Within r²SCAN, the (100) surface plane of cobalt monogermanide (space group Pnma) (8.0 Å thin film) is found to have an avg. NN distance r_NN of 2.402 Å, a height difference between the highest and lowest nuclei in the film of 7.563 Å and a shortest interatomic distance of 2.355 Å. Ga6AsP4Sb (space group P1) was studied in GFN1-xTB (tight binding), where its E_mix (ref. Ga₆P₅Sb and Ga₆As₅Sb, both Cm) equals -5.432 meV atom⁻¹. Within PBEsol+SOC, Fe at the Mg position (Fe(Mg)) in magnesium aluminate (space group I4₁/amd) (sublattice concentration 1/4) is found to have a net spin magnetisation per cell of 3.999 μB, a max. atomic spin moment m_s of 3.466 μB and a largest orbital moment magnitude on any atom of 0.083 μB. Within r²SCAN+SOC, the (110) surface plane of MnP-type palladium monosilicide (4.4 Å thin film) (remark: doubtful) is found to have a N(E) within ~0.2 eV of E_F of 0.372 states/eV per atom. Te substituting for S (site 1 of 4) in 6R-TaS2 (space group R3m) (1 in 16) was studied in r²SCAN+D3(BJ), where its lattice parameter a equals 3.355 Å, its cell parameter along the c axis equals 36.43 Å, its mean dopant-site bond length (CN = 3) equals 2.779 Å and its change in cell volume per atom equals 2.692 %. Within GGA-PBEsol, the (010) surface plane of Mg₂GeSiO₆ (space group P2₁/c) (5.0 Å thin film) is found to have a theoretical minimum direct energy gap of 2.788 eV. The (110) surface plane of Ga₂SiS (space group I-42d) (9.8 Å thin film) was studied in BEEF-vdW, where its ionization potential (IP) equals 5.41 eV. Within HSE06, neutral F at an interstitial site (Fᵢ) in CrMn₃S₆ (space group R-3) (supercell size: 30 atoms) is found to have a N(E) within ~0.4 eV of E_F of 0.245 states/eV per atom, a spin polarisation in the vicinity of the Fermi level of 93.83 %, a net spin magnetisation per cell of 26 μB and a max. atomic spin moment m_s of 3.878 μB. Within r²SCAN, Sb at the S position (Sb(S)) (site 2 of 2) in CsScS₂ (space group R3m) (sublattice concentration 1/14) is found to have a lattice parameter a of 3.896 Å, a cell parameter along the c axis of 24.43 Å, a mean dopant-site bond length (CN = 3) of 2.949 Å and a change in cell volume per atom of 2.903 %. Within HSE12s, In at the Al position (In(Al)) in a sheet of AlAsSiS (sublattice concentration 1/12) (remark: doubtful) is found to have an electron affinity of 3.86 eV. The (100) surface plane of YIr₂P₂ (space group P4/nmm) (4.1 Å thin film) was studied in r²SCAN+D3(BJ)-ATM, where its specific surface energy equals 1.64 J m-2. The (010) surface plane of Ca₂MnBiO₆ (space group C2/m) (11.1 Å thin film) was studied in GGA-PBEsol (remark: not the ground state; doubtful), where its work function Φ equals 4.89 eV.